Computed values

HSE06 gives Rb2Au2HfS4 (C222) (remark: without LO-TO splitting) an ω_max(Γ) of 364 cm⁻¹.
PET-OMat-S+D3(BJ) (machine-learned potential) predicts that AgGeP (R3m, #160) (remark: without LO-TO splitting) has an ω_max(Γ) of 424 cm⁻¹.
MACE-MPA-0 (machine-learned potential) predicts that Zr2NS (P63/mmc) has a bulk modulus K of 161 GPa.
EAM (force field) gives Mg₃Pd₆AgAu₂ (C2/m, #12) a volume of 16.6 Å³/atom.
r²SCAN predicts that KIrTe2 (P63/mmc) (remark: without LO-TO splitting) has an ω_max(Γ) of 178 cm⁻¹.
rev-vdW-DF2 gives Zr3Ni (P4/mmm) (remark: without LO-TO splitting) an ω_max(Γ) of 211 cm⁻¹.
LDA predicts that La₂SH₄ (R-3m, #166) has a frequency of the lowest Γ-point optical mode (negative values denote imaginary frequencies) of 88.74 cm⁻¹.
vdW-DF3-opt2 predicts that Au₂Ag (I4/mmm, #139) (using the Au₂In cell parameters) has a density of states within about 0.2 eV of the Fermi energy of 0.272 states/eV per atom and a mean magnitude of the group velocity on the Fermi surface of 12.04 10⁵ m/s.